Simulation summary

Q: What does rev-vdW-DF2 give for pseudomorphic Co/Cu(111) (remark: the same calculation in r2SCAN+rVV10 missed its lab check on wetting)?
A: The wetting energy per atom for monolayer 1 (relative to unstrained bulk metal, negative if wetting is favorable) is 0.57 eV, the incremental formation energy per atom of layer 2 vs. unstrained bulk metal is -0.14 eV, the incremental formation energy per atom of layer 3 vs. unstrained bulk metal is 0.13 eV, the first-monolayer wetting energy per unit area relative to the bulk metal (negative = wetting) is 1.61 J/m^2, the mean adatom binding energy in the first ML, gas-phase atom reference (positive = bound) is 4.60 eV and the energy per film atom to move the first monolayer from on top of the substrate to just below its top layer is -0.20 eV.